DFT results

With r2SCAN+rVV10, we obtain for benzoic acid adsorbed on pristine W(110) (A = 1.13 nm² per cell) an adsorption energy for molecular (undissociated) adsorption, negative if favourable of -4.40 eV.

With rev-vdW-DF2//r2SCAN+rVV10, we obtain for MoO2Cl2 adsorbed on a full inhibitor layer of ethanethiol (bound by EtSH + OH* → C2H5S* + H2O; 4.5 per nm²), less one molecule per cell, on amorphous Al2O3 surface with an OH density of 7.2 nm⁻² (A = 1.11 nm² per cell) (remark: not checked against measurements; one patch of a glass that a learned potential made; the slab has a lower form) an adsorption energy for molecular (undissociated) adsorption, negative if favourable of -0.98 eV.

Calculations on tetrakis(tert-butoxo)hafnium adsorbed on a full inhibitor layer of butylphosphonic acid (bound by BuPO3H2 + OH* → PC4H10O3* + H2O; 3.3 per nm²) on amorphous HfO2 surface with an OH density of 6.7 nm⁻² (A = 1.19 nm² per cell) with HSE06-D3(BJ)//r2SCAN+rVV10 (remark: not checked against measurements; crowded by its periodic images; one patch of a glass that a learned potential made) yield an adsorption energy for molecular (undissociated) adsorption, negative if favourable of -1.01 eV.

With rev-vdW-DF2//r2SCAN+rVV10, we obtain for HfCl4 adsorbed on a full inhibitor layer of aniline (bound by aniline + OH* → C6H6N* + H2O; 4.3 per nm²), less one molecule per cell, on amorphous InGaZnO4 with 6.9 OH per nm² (1.16 nm² cell) (remark: not checked against measurements; includes a rearrangement of the surface; one patch of a glass that a learned potential made; the slab has a lower form) an adsorption energy for molecular (undissociated) adsorption, negative if favourable of -1.04 eV.

Calculations on tricarbonyl(trimethylenemethane)ruthenium adsorbed on a full inhibitor layer of (dimethylamino)trimethylsilane (bound by SiMe3(NMe2) → SiC5H14N* + ½ H2; 1.8 per nm²), less one molecule per cell, on pristine Pt(111) (A = 1.67 nm² per cell) with rev-vdW-DF2//r2SCAN+rVV10 (remark: not checked against measurements) yield an adsorption energy for molecular (undissociated) adsorption, negative if favourable of -3.42 eV.

Calculations on HfCl4 adsorbed on a full inhibitor layer of acetic acid (bound by AcOH + OH* → C2H3O2* + H2O; 3.4 per nm²), less one molecule per cell, on amorphous SiO2 with 4.1 OH per nm² (1.45 nm² cell) with r2SCAN+rVV10 (remark: not checked against measurements; one patch of a glass that a learned potential made; the slab has a lower form) yield an adsorption energy for molecular (undissociated) adsorption, negative if favourable of -1.27 eV.

With r2SCAN+rVV10, we obtain for bis(cyclopentadienyl)ruthenium adsorbed on a full inhibitor layer of acetylacetone (enol) (bound by Hacac → C5H7O2* + ½ H2; 3.4 per nm²) on bare TiN(100) slab (A = 1.78 nm² per cell) (remark: not checked against measurements) an adsorption energy for molecular (undissociated) adsorption, negative if favourable of -0.58 eV.

Calculations on (cyclopentadienyl)tris(dimethylamido)hafnium adsorbed on a full inhibitor layer of benzenethiol (bound by PhSH + NH2* → C6H5S* + NH3; 3.4 per nm²), less one molecule per cell, on a-Si3N4 with 4.3 NH2/nm² and 4.3 NH/nm² (A = 1.16 nm² per cell) with ωB97M-V//r2SCAN+rVV10 (remark: not checked against measurements; one patch of a glass that a learned potential made; the slab has a lower form) yield an adsorption energy for molecular (undissociated) adsorption, negative if favourable of -0.99 eV.

With optB88-vdW//r2SCAN+rVV10, we obtain for MoO2Cl2 adsorbed on a full inhibitor layer of butylphosphonic acid (bound by BuPO3H2 → PC4H10O3* + ½ H2; 5.9 per nm²), less one molecule per cell, on pristine Mo(110) (A = 1.54 nm² per cell) (remark: not checked against measurements; the adsorbed precursor has a lower state, perhaps behind a barrier; the adsorbed precursor is ionized, so this holds only at about one per cell; the reference layer relaxed to a lower form) an adsorption energy for molecular (undissociated) adsorption, negative if favourable of -1.19 eV.

With optB88-vdW//r2SCAN+rVV10, we obtain for tetrakis(dimethylamido)titanium adsorbed on a full inhibitor layer of acetic acid (bound by AcOH + OH* → C2H3O2* + H2O; 4.1 per nm²), less one molecule per cell, on amorphous TiO2 surface with an OH density of 4.1 nm⁻² (A = 1.46 nm² per cell) (remark: not checked against measurements; one patch of a glass that a learned potential made) an adsorption energy for molecular (undissociated) adsorption, negative if favourable of -1.10 eV.

Calculations on H2 adsorbed on Cu2O(100) with 5.6 bridging OH per nm² (a model of copper's native oxide), carrying the product of O-H* + Ru(PhEt)(Et-chd) → O-Ru(PhEt)(Et-chd·H)* (A = 1.43 nm² per cell) with HSE06-D3(BJ)//r2SCAN+rVV10 (remark: not checked against measurements) yield an adsorption energy for molecular (undissociated) adsorption, negative if favourable of -0.13 eV.

With rev-vdW-DF2//r2SCAN+rVV10, we obtain for dichlorobis(cyclopentadienyl)hafnium adsorbed on a full inhibitor layer of aniline (bound by aniline → C6H6N* + ½ H2; 1.9 per nm²), less one molecule per cell, on pristine Ru(0001) (A = 1.57 nm² per cell) (remark: not checked against measurements) an adsorption energy for molecular (undissociated) adsorption, negative if favourable of -1.30 eV.

With HSE06-D3(BJ)//r2SCAN+rVV10, we obtain for (dimethylamino)trimethylsilane adsorbed on monoclinic ZrO2(-111), hydroxylated (4.5 bridging OH per nm²) (A = 1.33 nm² per cell) (remark: not checked against measurements; includes a rearrangement of the surface) an adsorption energy for molecular (undissociated) adsorption, negative if favourable of -1.32 eV.

Calculations on isopropoxodimethylaluminium adsorbed on pristine Cu(111) (A = 0.88 nm² per cell) with rev-vdW-DF2//r2SCAN+rVV10 (remark: this method missed its lab check on desorption) yield an adsorption energy for molecular (undissociated) adsorption, negative if favourable of -1.14 eV.

Calculations on acetic acid adsorbed on OH-terminated a-WO3 (4.1 OH/nm²) as a model for tungsten native oxide (A = 1.46 nm² per cell) with r2SCAN+rVV10 (remark: not checked against measurements; one patch of a glass that a learned potential made) yield an adsorption energy for molecular (undissociated) adsorption, negative if favourable of -1.14 eV.

Calculations on MoCl5 adsorbed on a full inhibitor layer of acetylacetone (enol) (bound by Hacac + OH* → C5H7O2* + H2O; 2.8 per nm²), less one molecule per cell, on wurtzite CoO(0001) with 5.7 bridging OH per nm² (a model of cobalt's native oxide) (1.40 nm² cell) with rev-vdW-DF2//r2SCAN+rVV10 (remark: not checked against measurements; a surface atom is drawn up, over an unknown barrier; includes a rearrangement of the surface; its electronic state is in doubt; this method nearly closes the oxide's gap) yield an adsorption energy for molecular (undissociated) adsorption, negative if favourable of -4.06 eV.

Calculations on dimethylbis(methylcyclopentadienyl)hafnium adsorbed on H-terminated Si(100)-(2×1), one H per surface dimer atom (A = 1.18 nm² per cell) with r2SCAN+rVV10 (remark: not checked against measurements; crowded by its periodic images) yield an adsorption energy for molecular (undissociated) adsorption, negative if favourable of -0.57 eV.